Simulation summary

indium sesquioxide (In$_{2}$O$_{3}$) [Ia$\bar{3}$], bixbyite-type, (011)[100] shear, remaining stresses relaxed by DFT-PBEsol (remark: not checked against measurements; earlier instabilities weren't tested) → engineering shear strain γ$_{m}$ corresponding to the stress maximum 24.5 %
NbN [Fm-3m], in shear on (111) along [1-10], other stresses relaxed by DFT-PBEsol (remark: not checked against measurements; in r2SCAN the structure is unstable, or nearly so, even before it's strained; earlier instabilities weren't tested) → engineering shear strain γ$_{m}$ corresponding to the stress maximum 10.5 %
cobalt (Co) [Fm$\bar{3}$m], shear plane (111), shear direction [11$\bar{2}$], remaining stresses zero by DFT (r2SCAN) (remark: not checked against measurements; in PBEsol an instability sets in before the peak) → engineering shear strain γ$_{m}$ corresponding to the stress maximum 10.5 %
ruthenium metal (Ru) [P6$_{3}$/mmc], shear plane (11$\bar{2}$0), shear direction [0001], remaining stresses zero by DFT (r2SCAN) (remark: not checked against measurements; in r2SCAN an instability sets in before the peak) → engineering shear strain γ$_{m}$ corresponding to the stress maximum 17.5 %